Calculated properties

compound & case & method & remark & result \\
\hline
W(110) (clean surface) & reaction Al(iBu)3 → Al(iBu)2* + iBu* (Al(iBu)3 = triisobutylaluminium), 1.48 nm² cell & RPBE//r2SCAN+rVV10 & not checked against measurements & reaction energy (from the separated reactants to the adsorbed products) -0.74 eV \\
reaction Rh(hfac)(CO)2* + O* → Rh(CO)2* + CF3C(O)2CHC(CF3)O* on Rh(111) & hfac: hexafluoroacetylacetonate & optB88-vdW//rev-vdW-DF2 & this method puts whole depositions too far uphill & reaction energy (each species adsorbed separately) 1.03 eV \\
the reaction Al(Me-amd)I2* → AlI2* + Me-amd* on Al-terminated θ-CuAl2(001) & Me-amd: N,N'-dimethylacetamidinate & r2SCAN+rVV10//rev-vdW-DF2 & this method puts whole depositions too far uphill & reaction energy (each species adsorbed separately) 0.23 eV \\
OH-terminated amorphous Al$_2$O$_3$ (7.2 OH nm⁻²) & reaction OH* + phenol → OPh* + H2O, 1.11 nm² cell & ωB97M-V//r2SCAN+rVV10 & not checked against measurements; one patch of a glass that a learned potential made; other bonds change too; the slab has a lower form & reaction energy (from the separated reactants to the separated products) -0.66 eV; desorption energy of the gaseous product 0.16 eV \\
SiCl$_3$CH$_3$* -> SiCl$_2$CH$_3$* + Cl* on δ-Ni$_2$Si(100) with Ni termination, in the b < a < c setting & - & r2SCAN+rVV10//rev-vdW-DF2 & not checked against measurements & reaction energy (each species adsorbed separately) -1.12 eV \\
bare Mo(110) & reaction RuCpEt(CO)2 → C9H9O2Ru* + H* (by C-H scission; RuCpEt(CO)2 = dicarbonyl(cyclopentadienyl)(ethyl)ruthenium), 1.12 nm² cell & optB88-vdW//r2SCAN+rVV10 & not checked against measurements & reaction energy (from the separated reactants to the adsorbed products) -4.19 eV \\
adsorbate-free Si(100) reconstructed p(2×2) with buckled dimers & reaction HfCl3* → HfCl2* + Cl* (further dissociation; following HfCl4 → HfCl3* + Cl*; the grafted Hf is bonded to two Si of the surface), 1.18 nm² cell & HSE06-D3(BJ)//r2SCAN+rVV10 & not checked against measurements & reaction energy -0.18 eV; reaction energy (to the product, at the best site found) -0.30 eV \\
reaction Ru(cyclo[C(CHCH3)CHCHCHCH])(EtCp)* → Ru(EtCp)* + cyclo[C(CHCH3)CHCHCHCH]* on Ru(10-11) & - & rev-vdW-DF2 & this method puts whole depositions too far uphill & reaction energy (each species adsorbed separately) -0.68 eV \\
dissociation of Ta(NH$_3$)F* into Ta(NH$_2$)F* and H* on N-terminated ε-TaN(10-11) & - & optB88-vdW//rev-vdW-DF2 & this method puts whole depositions too far uphill & reaction energy (each species adsorbed separately) -1.56 eV \\
reaction Ti(N(CH3)2)2(NH3)(Cp)* → Ti(N(CH3)2)2(Cp)* + NH3* on N/Ti-terminated TiN(100) & - & r2SCAN+rVV10//rev-vdW-DF2 & this method puts whole depositions too far uphill & reaction energy (each species adsorbed separately) -1.21 eV \\
dissociation of adsorbed Al(CH$_3$CH(CH$_2$)CH$_3$)2(Cp) into adsorbed Al(CH$_3$CH(CH$_2$)CH$_3$)2 and adsorbed Cp on Al/Co-terminated CoAl(110) & - & RPBE//rev-vdW-DF2 & this method puts whole depositions too far uphill & reaction energy (each species adsorbed separately) -0.13 eV \\
amorphous SiOCN (hydrogen content 11 at.%, cell composition Si$_{40}$O$_{40}$N$_{18}$C$_{10}$H$_{14}$) & reaction Si-C + H2 → Si-H + H-C of one molecule with one Si-C bond, at one 1.99 Å bond picked for a low transition state, with the attacked Si bonded to 2 O, 1 N and 1 C, and the leaving C to 4 Si at angles of 101°, 109° and 119° to the bond & rev-vdW-DF2 on r2SCAN+rVV10 geometries & the same calculation in r2SCAN+rVV10 missed its lab check on reaction energies; the glass is a bond-switching model & reaction energy (from the free gas and the empty glass, negative if favourable) 0.16 eV \\
the reaction cyclo[CH(SiI2)CHCHCHCH]* → cyclo[CH(SiI)CHCHCHCH]* + I* on Co/Si-terminated CoSi(100) & - & rev-vdW-DF2 & not checked against measurements; a bond is so stretched that an adsorbate may be little more than its pieces & reaction energy (each species adsorbed separately) -0.02 eV \\
elementary step cyclo[CH(SiCl)CHCHCHCH]* ⟶ cyclo[CH(Si)CHCHCHCH]* + Cl* on the Ru/Si-terminated (110) facet of RuSi in the CsCl structure & - & RPBE//rev-vdW-DF2 & not checked against measurements & reaction energy (each species adsorbed separately) 1.08 eV \\
the reaction Mo(N(CH3)2)(NH)* → Mo(NH)* + N(CH3)2* on Mo/N-terminated β-Mo2N(001) & - & r2SCAN+rVV10//rev-vdW-DF2 & this method puts whole depositions too far uphill; the program warned about an electronic state & reaction energy (each species adsorbed separately) 1.24 eV \\
methylated amorphous SiO$_2$ as a model for SiOCH, with 2.8 Si–CH$_3$ nm⁻² and 1.4 OH nm⁻² & reaction acetone → C3H6O(CH3)* (in which the surface's Si-C bond parts, with what it took from the surface in brackets), 1.45 nm² cell & ωB97M-V//r2SCAN+rVV10 & not checked against measurements; one patch of a glass that a learned potential made; the slab may have a lower form & reaction energy (from the separated reactants to the adsorbed products) -1.57 eV \\
AlN(0001) with three NH$_2$ and one NH$_3$ per four surface Al atoms & reaction Ru(acac)2(CO)2 → Ru(acac)2(CO)* + CO (Ru(acac)2(CO)2 = bis(acetylacetonato)dicarbonylruthenium), 1.00 nm² cell & rev-vdW-DF2//r2SCAN+rVV10 & not checked against measurements; the polar slab has an unscreened field & reaction energy (from the separated reactants to the adsorbed products) 0.33 eV; reaction energy (from the separated reactants to the separated products) 0.54 eV; desorption energy of the gaseous product 0.20 eV \\
bond scission of adsorbed CH$_3$CH$_2$I that gives CH$_2$CH$_2$I* and H* on nickel (111) & - & RPBE//rev-vdW-DF2 & not checked against measurements & reaction energy (each species adsorbed separately) 0.81 eV \\
a-Si$_3$N$_4$ with 4.3 NH$_2$/nm² and 4.3 NH/nm² & reaction [C6H5S]* + MoCl5 → Cl* + [C6H5S]MoCl4 at a full inhibitor layer of benzenethiol (bound by PhSH + NH2* → C6H5S* + NH3; 3.4 per nm²), 1.16 nm² cell & r2SCAN+rVV10 & not checked against measurements; its edge-sharing tetrahedra may be unusually reactive; one patch of a glass that a learned potential made; the slab has a lower form & reaction energy (from the separated reactants to the adsorbed products) -1.14 eV; reaction energy (from the separated reactants to the separated products) -0.24 eV \\
formation of MoO* and H$_2$O* from MoO(OH)* and H* on Si-terminated MoSi$_2$(10-11) (hexagonal phase) & - & rev-vdW-DF2 & this method puts whole depositions too far uphill & reaction energy (each species adsorbed separately) 1.45 eV \\
*SiHCH3 → *SiCH3 + *H on CoSi2(111) (Si-terminated) & - & rev-vdW-DF2 & not checked against measurements & reaction energy (each species adsorbed separately) -0.23 eV \\
otherwise clean (10-10)-oriented GaN surface & reaction CH3* + H* → CH4(g) (recombinative desorption) at two bonded surface atoms (Ga-CH3 and N-H), 1.32 nm² cell & HSE06-D3(BJ)//r2SCAN+rVV10 & not checked against measurements & reaction energy (to the separated products) 1.75 eV; reaction energy (to the adsorbed products, before desorption) 1.45 eV; desorption energy of the gaseous product 0.30 eV \\
amorphous silicon oxycarbide with 9% C and no H (modelled as Si42C10O64) & reaction Si-C + H2 → Si-H + H-C of one molecule with one Si-C bond, at one 1.89 Å bond picked as typical, with the attacked Si bonded to 2 O and 2 C, and the leaving C to 4 Si at angles of 84°, 103° and 112° to the bond & rev-vdW-DF2 on r2SCAN+rVV10 geometries & the same calculation in r2SCAN+rVV10 missed its lab check on reaction energies; the glass is a bond-switching model & reaction energy (from the free gas and the empty glass, negative if favourable) 0.73 eV \\
CoO* dissociation to Co* and O* on the Co(0001) surface & - & optB88-vdW//rev-vdW-DF2 & this method puts whole depositions too far uphill & reaction energy (each species adsorbed separately) -0.27 eV \\